Calculated properties

Within PBEsol, a thin (001)-oriented layer of BiO$_{6}$Pb$_{2}$Ru (thickness t ≈ 8 Å (ordered-cell indices), Sr substitution at the outermost Pb sites) is found to have a net magnetic moment μ of 0.30 μB/atom.

Ag$_{2}$Cr$_{2}$Se$_{6}$Ti (space group P$\bar{3}$1m, no. 162) was studied in HSEsol, where its net magnetic moment μ equals 0.55 μB/atom.

I$_{9}$NiPt$_{2}$ (space group P321, no. 150) was studied in OFR2, where its net magnetic moment μ equals 0.09 μB/atom.

Within r²SCAN, the (11$\bar{2}$0) surface of NTiV (space group P3m1, no. 156) (7.2 Å thick film) is found to have a net magnetic moment μ of 0.19 μB/atom.

Within r²SCAN, the (101) surface of Fe$_{4}$Rh$_{5}$Zn (space group P4/mmm, no. 123) (11.6 Å thick film) is found to have a net magnetic moment μ of 1.82 μB/atom.

Within PBEsol, the (100) surface of Mn$_{2}$TiV$_{6}$ (space group C2/m, no. 12) (4.4 Å thick film) (remark: doubtful) is found to have a net magnetic moment μ of 0.65 μB/atom.

The (100) surface of NiSeO3 (space group Pnma) (5.8 Å film) was studied in r²SCAN (remark: not the ground state), where its net magnetic moment μ equals 0.40 μB/atom.

The (001) surface of CrGe2 (space group Pnma) (12.3 Å film) was studied in LDA, where its net magnetic moment μ equals 0.30 μB/atom.

Within PBEsol, a (001) film of MnAl2Ge (about 8 Å thick (on the ordered crystal's own axes), with Tl for the outermost Al) is found to have a net magnetic moment μ of 0.58 μB/atom.

The (010) surface of cerium diphosphide (space group P2$_{1}$/c, no. 14) (6.2 Å thick film) was studied in PBEsol+SOC, where its net magnetic moment μ equals 0.10 μB/atom.

Within r²SCAN, a thin (100)-oriented layer of GeSbV (thickness t ≈ 7 Å (ordered-cell indices), Nb substitution at the outermost V sites) is found to have a net magnetic moment μ of 0.23 μB/atom.

The (11-20) surface of MoCoNi (space group P3m1) (5.2 Å film) was studied in PBEsol, where its net magnetic moment μ equals 0.45 μB/atom.

The (10$\bar{1}$0) surface of Co$_{3}$Sc$_{2}$Si (space group P6$_{3}$/mmc, no. 194) (4.3 Å thick film) was studied in r²SCAN, where its net magnetic moment μ equals 0.47 μB/atom.

Within PBEsol, Li2RuSnO6 (space group Pnn2) is found to have a net magnetic moment μ of 0.19 μB/atom.

Within BEEF-vdW, the (110) surface of CrRuIrGa (space group F-43m) (4.2 Å film) (remark: not the ground state) is found to have a net magnetic moment μ of 0.14 μB/atom.

Within GAM, the (001) surface of IrCo2 (space group C2/m) (5.8 Å film) is found to have a net magnetic moment μ of 1.61 μB/atom.

The (001) surface of FeGeNb (space group Pnma, no. 62) (10.5 Å thick film) was studied in HSE06, where its net magnetic moment μ equals 0.99 μB/atom.

The (10$\bar{1}$1) surface of Al$_{3}$Co$_{2}$ (space group R$\bar{3}$m, no. 166) (9.4 Å thick film) was studied in HSE06, where its net magnetic moment μ equals 0.54 μB/atom.

cobalt chromate (space group Cmcm, no. 63) was studied in PBEsol, where its net magnetic moment μ equals 0.11 μB/atom.

manganese aluminate spinel (space group Fd$\bar{3}$m, no. 227) was studied in r²SCAN (remark: not the ground state), where its net magnetic moment μ equals 0.71 μB/atom.

Within PBEsol, O$_{6}$Rh$_{2}$Sr (space group P$\bar{3}$1m, no. 162) is found to have a net magnetic moment μ of 0.05 μB/atom.

A free-standing 2D crystal of Hf$_{2}$S$_{8}$SnV (space group P2/m, no. 10) (2 monolayers) was studied in vdW-DF-C09, where its net magnetic moment μ equals 0.08 μB/atom.

Within HSE06, the (100) surface of Cl$_{4}$K$_{2}$Ni (space group I4/mmm, no. 139) (11.8 Å thick film) (remark: doubtful: the cells may be in different spin or electronic states, so their differences needn't come from the stated change) is found to have a net magnetic moment μ of 0.23 μB/atom.

Within PBEsol, CoFeMnTi (space group F$\bar{4}$3m, no. 216) is found to have a net magnetic moment μ of 1.03 μB/atom.

Within r²SCAN, Na$_{2}$NiO$_{2}$Rb (space group I4/mmm, no. 139) is found to have a net magnetic moment μ of 0.17 μB/atom.

Within r²SCAN, Co$_{2}$Fe$_{5}$NiPt$_{2}$ (space group P4mm, no. 99) is found to have a net magnetic moment μ of 2.08 μB/atom.

The (11$\bar{2}$0) surface of Cu$_{2}$P$_{2}$U (space group P$\bar{3}$m1, no. 164) (3.8 Å thick film) was studied in LDA, where its net magnetic moment μ equals 0.40 μB/atom.

The (100) surface of Mn3Fe4 (space group C2/m) (8.0 Å film) was studied in r²SCAN, where its net magnetic moment μ equals 3.19 μB/atom.

Within HSEsol, FeCo2Pt (space group P4mm) is found to have a net magnetic moment μ of 1.88 μB/atom.

Within vdW-DF-cx, a slab cut parallel to the (100) plane of BaNiO₂ (≈14 Å thick, O → Se substitution at the outermost O sites) is found to have a net magnetic moment μ of 0.02 μB/atom.

The (100) surface of FeNbNi$_{2}$ (space group I4/mmm, no. 139) (9.0 Å thick film) was studied in PBEsol, where its net magnetic moment μ equals 0.40 μB/atom.

Within r2SCAN+SOC, BaCuMnSe$_{3}$ (space group Cmcm, no. 63) is found to have a net magnetic moment μ of 0.67 μB/atom.